Compound  Symmetry  Theory  ε2^inter(3 eV)  ε2^inter(5 eV)
AgAu5 intermetallic  Cm, #8  r²SCAN  7.3  4.3